- Pt$_{3}$PdSc$_{4}$ (space group P4/mmm): DFT-r2SCAN elastic stiffness constant C$_{11}$ 208 GPa, elastic stiffness constant C$_{12}$ 103 GPa, elastic stiffness constant C$_{13}$ 120 GPa, elastic stiffness constant C$_{33}$ 192 GPa, elastic stiffness constant C$_{44}$ 52.0 GPa, elastic stiffness constant C$_{66}$ 33.7 GPa
- Sc2CoB6 (space group Pbam): DFT-r2SCAN elastic stiffness constant C$_{44}$ 161 GPa, elastic stiffness constant C$_{55}$ 160 GPa, elastic stiffness constant C$_{66}$ 234 GPa
- AuSbTe (space group P2$_{1}$/c): r2SCAN+rVV10 elastic stiffness constant C$_{11}$ 84.2 GPa, elastic stiffness constant C$_{12}$ 24.8 GPa, elastic stiffness constant C$_{13}$ 29.4 GPa, elastic stiffness constant C$_{22}$ 26.8 GPa, elastic stiffness constant C$_{23}$ 21.5 GPa, elastic stiffness constant C$_{33}$ 87.0 GPa
- InPtMgSc (space group F-43m): DFT-r2SCAN elastic stiffness constant C$_{11}$ 114 GPa, elastic stiffness constant C$_{12}$ 91.7 GPa, elastic stiffness constant C$_{44}$ 57.0 GPa